Calculated properties

A Ga atom (bonded to 5 O; 3.47 Å from the defect) at an O vacancy (charge 0; the missing O was bonded to 2 In and 1 Ga; nearest metals Ga at 1.6 Å, In at 2.0 Å, In at 2.6 Å, In at 3.1 Å and In at 3.4 Å) in amorphous In-Ga oxide (In:Ga = 2:1) was studied in DFT (r2SCAN) (remark: not checked against measurements; a learned potential made the glass; with the core hole its sign may differ), where its initial-state Ga 1s binding energy relative to the average for gallium in the defect-free film equals 0.04 eV and its change in the atom's initial-state Ga 1s binding energy on introducing the defect equals 0.10 eV.

Within HSE06 ΔSCF, an O atom (bonded to 2 Si at 1.61 to 1.65 Å with an angle of 153°; 2.4 Å from the defect's centre; 0.3 Å into the amorphous Si4O5N2 from the interface) at interstitial H (charge -1; 1.0 Å into the Si from the interface) in a stack of Si(001) with an overlayer of Si₄O₅N₂ (remark: atoms' shifts narrowly missed their lab check; one small model of the interface; a bond of the stack has broken) is found to have a ΔE_B(O 1s) referenced to the average line position inside the a-Si₄O₅N₂ layer without the defect of -1.25 eV.

water attack on cluster-modeled InSb (In(OH)₂(H₂O)-SbH₂) with In-Sb bond rupture in aqueous solution (3 extra explicit H2O, pure water, hydrolysis reaction) was studied in PBE0-D3(BJ)/SMD//B3LYP-D4 (remark: this method missed its lab check; the change with temperature is unreliable; B3LYP-D4 and ωB97M-V disagree, so the saddle may be misplaced; the metal has fewer neighbors than in many solids, so may react far more easily than its film; the metal may hold too few waters; ωB97M-V's barriers on metals are below measured ones), where its decadic logarithm of the Eyring–Polanyi rate per bond in s⁻¹ at 80 °C in neat water equals -6.8 and its decadic logarithm of the Eyring–Polanyi rate per bond in s⁻¹ at 160 °C in neat water equals -4.4.

The reaction O-H* + ZrCp(NMe2)3 → O-Zr(NMe2)3* + CpH (first ligand exchange) on α-cristobalite SiO2(101) with 4.9 single silanols per nm² (1.63 nm² cell) was studied in RPBE//r2SCAN+rVV10 (remark: not checked against measurements; other bonds change too), where its net energy change from isolated reactants to isolated products equals -1.05 eV and its ΔE (separated reactants → adsorbed products, before desorption) equals -0.02 eV.

Within hybrid DFT (HSE06), the Si_B–Al_B center in hexagonal BN (at the measured lattice, charge 0, spin 1/2, about C1 symmetry, nucleus: N with 1 B at 1.41 Å, 1 Si at 1.68 Å and 1 Al at 1.75 Å, 1.68 Å from the atom with the most spin) is found to have a ¹⁴N HFC principal value A_ii (lowest in magnitude) of 8.81 MHz, a ¹⁴N HFC principal value A_ii (second largest in magnitude) of 9.17 MHz, a ¹⁴N hyperfine A-tensor eigenvalue with the largest absolute value of 24.4 MHz and a core-polarization contribution to the ¹⁴N isotropic hyperfine coupling constant of -4.75 MHz.

Within optB88-vdW//rev-vdW-DF2, adsorbed HCHO on Mo(110) with preadsorbed I at 6.2 atoms/nm² (slab cell with a surface area of 1.12 nm²) (remark: the same calculation in rev-vdW-DF2 missed its lab check on clean surfaces) is found to have an energy of adsorption (negative = exothermic) of -1.41 eV and a ΔE_ads relative to the clean surface (positive = weaker adsorption) of 0.92 eV.

Within r2SCAN on r2SCAN+rVV10 geometries, a C atom (in C4H10AlO; bonded to 3 H and Al) of the adsorbed product of the step O-H* + AlMe2(OiPr) → O-AlMe(OiPr)* + CH4 on a-HfO₂ functionalized with OH at 6.7 groups/nm² (adsorbed at an areal density of 0.84/nm²) (remark: one small patch, and a learned potential made the glass; the product may have lower forms) is found to have a ground-state partial charge on C from Bader analysis of -0.74 e, a final-state Bader charge of C, including the core-hole charge of -1.33 e and an adsorbate Bader electron gain in the core-hole state (overstates charge transfer) of 0.11.

P42/nmc tetragonal ZrO₂, Be on 3.12% of cation sites, compensating O vacancies on 1.56% of O sites (polar-phase (001) in-plane lattice, ε_∥ = +2%, this phase in its lowest-energy epitaxial orientation, single quasirandom Zr₃₁BeO₆₃ supercell) was studied in HSE06 on r2SCAN+rVV10 geometries (remark: not checked against measurements; the tetragonal cell is distorted, and is tetragonal only on average), where its E_HOMO − E_HOMO(polar Pca2_1 film), anion-aligned equals -0.21 eV and its CBM relative to the polar Pca21 film's CBM, anion-aligned equals 0.34 eV.

Zr_Ga in GaAl₃P₄ (P4̄3m) (ordered alloy) was studied in hybrid DFT (HSE06) (remark: this method missed its lab check on levels), where its E_ZPL (hole capture, initial charge 0) equals 1.68 eV, its Franck-Condon shift d_FC for capture of a hole by a center of charge 0 equals 0.13 eV, its emission maximum assuming radiative hole capture by a center of charge 0 equals 1.55 eV and its luminescence band width at 300 K for capture of a hole by the defect with charge 0 equals 0.19 eV.

Within DFT (r2SCAN), an O atom (bonded to 1 In and 3 Zn; 3.34 Å from the defect) at interstitial H (charge -1; as a hydroxyl; nearest metals Zn at 2.5 Å, In at 2.5 Å, Zn at 2.6 Å, In at 2.7 Å and Zn at 2.7 Å) in amorphous In-Zn oxide (In:Zn = 1:3) (remark: not checked against measurements; a learned potential made the glass; it may ionize in a larger cell; metals trap two of the electrons, and in HSE06 such forms are almost never as stable as charge +1; without the cell's charged background, about 0.2 eV higher per unit of positive charge; with the core hole its sign may differ) is found to have an initial-state O 1s binding energy relative to the average for oxygen in the defect-free film of -0.53 eV and a change in the atom's initial-state O 1s binding energy on introducing the defect of -0.42 eV.

Within PBEsol on r2SCAN+rVV10 geometries, an MFM capacitor at V = 0 (film: Pca21 HfO₂ (001), both electrodes: TiN (111) with Ti termination) (8 cation planes thick, rock-salt TiN strained to fit the film, abrupt single-domain model, polarization counted from cubic fluorite, with 1/2 O removed and 1/2 N added for each outermost cation at its top interface, polarized toward the top interface) (remark: not checked against measurements; a band edge is near the Fermi level in r2SCAN+rVV10, so carriers may spill into the film) is found to have an out-of-plane internal field E_int in the film (positive if parallel to the polarization) of -3.3 MV/cm.

Bi_In in bixbyite In₂O₃ (Ia3̄) (charge +1, spin 1/2, on the In site with 6 O at a mean 2.19 Å, about C2 symmetry, nucleus: In with 6 O at 2.13 to 2.22 Å, 3.89 Å from the atom with the most spin, mean of 2 alike) was studied in r2SCAN on HSE06 geometries, where its ¹¹⁵In nuclear quadrupole coupling constant equals -97.3 MHz and its N↑ − N↓ in the atom's Voronoi cell equals 0.002 electrons.

H₂O₂-induced Ti–N bond breaking without O–O dissociation at an oxidized titanium nitride surface in water (cluster model: Ti(OH)₃-NHTi(OH)₃) (explicit solvation by 3 further H2O, 1 mol dm⁻³ etchant, mechanism in which the metal first coordinates the new ligand) was studied in r2SCAN-D4/SMD//B3LYP-D4 (remark: this method missed its lab check; includes the metal's uptake of water; the metal may hold too few waters; forms with a further bridge, which can be much lower, were left out), where its relative Gibbs free energy of transition state 4 at 25 °C (Ti–N bond cleavage and H transfer, separated reactants = 0) equals -53.4 kJ/mol and its free energy of the product complex with respect to the isolated reactants at 25 °C equals -141.7 kJ/mol.

the vapor-phase conversion of SnH₂(CH₃)₂ and BH₃ into SnH₃(CH₃) and BH₂CH₃ by exchange of ligands was studied in ωB97X-D3(BJ), where its entropy of reaction at 298 K and 1 bar equals 13.4 J/(mol K) and its vibrational zero-point term in Δ_rH equals 0.3 kJ/mol.

Within harmonic transition-state theory on r2SCAN+rVV10//rev-vdW-DF2, CHCC* → CH* + C2* on Si/Ti-terminated Ti₅Si₃(0001) (remark: the same calculation in rev-vdW-DF2 missed its lab check on barriers; run without spin, with rev-vdW-DF2's change with spin added; the program warned about an electronic state) is found to have a lg(k_fwd/s⁻¹) at 200 °C of -2.5, a lg(k_fwd/s⁻¹) at 300 °C of 0.3 and a lg(k_fwd/s⁻¹) at 400 °C of 2.2.

Zn on Si's site next to interstitial Cu in diamond cubic Si (Fd-3m) (net spin 1 μB at charge 0 and 0 μB at charge -1) was studied in HISS (remark: such values missed their lab check), where its energy released on relaxing charge state 0 from the equilibrium geometry of charge state -1 to its own equals 0.14 eV, its Huang–Rhys factor in charge state 0, starting from the geometry of charge state -1 equals 7.5, its ħΩ (charge 0, 0/-1 configuration coordinate) equals 19 meV, its energy released on relaxing charge state -1 from the equilibrium geometry of charge state 0 to its own equals 0.17 eV, its Huang–Rhys factor in charge state -1, starting from the geometry of charge state 0 equals 7.1 and its ħΩ (charge -1, 0/-1 configuration coordinate) equals 23 meV.